crystal  symmetry  system  method  result
Sb16Te3  R-3m  -  r2SCAN+rVV10, with independent particles  film extinction coefficient at 248 nm 1.92; real part of the film's complex refractive index at 248 nm 1.09
wurtzite-derived ZnSiN2  -  carriers: holes  HSE06  hole effective mass along the lightest direction (HSE06, no SOC) 0.57 m_e; HSE06 hole effective mass along the heaviest direction without SOC 3.79 m_e; assured hole density-of-states effective mass (HSE06, without SOC) 3.05 m_e; valence band complexity factor Nv*K* from HSE06 without spin-orbit coupling 4.6; assured Nv*K* for holes (HSE06, no SOC) 4.2; min[EVB(k) − E_(VB−1)(k)] near the VBM (HSE06, SOC neglected) 0.00 eV
Ti5Ru  C2/m  -  r2SCAN  bulk modulus 140 GPa
SrLa2Mn6Ge6  I4/mmm  -  r2SCAN  modulus of elasticity in shear 53 GPa; Young's modulus of elasticity 127 GPa